Simulation summary

MgAl2As2Te (Cmc2_1, No. 36) was studied in DFT (r2SCAN), where its bulk elastic modulus equals 59 GPa. Within DFT (r2SCAN), RbGaSe2 (C2/c, No. 15) is found to have a bulk elastic modulus of 26 GPa. Within DFT-PBEsol, BeV2O6 (I4_1/acd, No. 142) is found to have a bulk elastic modulus of 52 GPa. Within DFT (r2SCAN), MgAl2SnN4 (Pmn21) is found to have a bulk elastic modulus of 169 GPa. Within DFT (r2SCAN), Gd3CuO6 (P-1) is found to have a bulk elastic modulus of 138 GPa. CaPb2MgO6 (R3) was studied in DFT (r2SCAN), where its bulk elastic modulus equals 130 GPa. Mo6Os7Ir2N3 (Pmm2, No. 25) was studied in DFT (r2SCAN), where its bulk elastic modulus equals 374 GPa. Within DFT (r2SCAN), Sc3Ti5N5 (C2/m, No. 12) is found to have a bulk elastic modulus of 181 GPa. CaLaIrSn (Pnma) was studied in DFT (r2SCAN), where its bulk elastic modulus equals 41 GPa. Within r2SCAN+rVV10, Ba2O(O2) (C2/m, No. 12) is found to have a bulk elastic modulus of 72 GPa. Within DFT (r2SCAN), La2CuNbO6 (P2_1/c, No. 14) is found to have a bulk elastic modulus of 97 GPa. Cs2KIn4B4N4 (P-6m2, No. 187) was studied in r2SCAN+rVV10, where its bulk elastic modulus equals 41 GPa. Within DFT (r2SCAN), Ba3Ta2O7 (I4/mmm, No. 139) is found to have a bulk elastic modulus of 148 GPa. Within DFT (r2SCAN), B3AsP2 (P3m1) is found to have a bulk elastic modulus of 159 GPa. Ni16Ag6As7 (Fm-3m, No. 225) was studied in DFT (r2SCAN), where its bulk elastic modulus equals 168 GPa. Ra2MgO2F2 (I4/mmm, No. 139) was studied in DFT (r2SCAN), where its bulk elastic modulus equals 69 GPa. AgHfTi2Se6 (P-31m, No. 162) was studied in DFT (r2SCAN), where its bulk elastic modulus equals 46 GPa. LuScPd (I4_122, No. 98) was studied in DFT (r2SCAN), where its bulk elastic modulus equals 89 GPa. Within DFT (r2SCAN), AgBO2 (Cc, No. 9) is found to have a bulk elastic modulus of 25 GPa. Within DFT (r2SCAN), LaScN2 (R-3m, No. 166) is found to have a bulk elastic modulus of 156 GPa. NbNi4IrCuTe2 (C2/m, No. 12) was studied in DFT (r2SCAN), where its bulk elastic modulus equals 125 GPa. HfNi7 (Fm-3m) was studied in DFT (r2SCAN), where its bulk elastic modulus equals 199 GPa. Within r2SCAN+rVV10, BaHgTe2 (Pca2_1, No. 29) is found to have a bulk elastic modulus of 19 GPa. PrRuGe (P4/nmm) was studied in DFT (r2SCAN), where its bulk elastic modulus equals 83 GPa.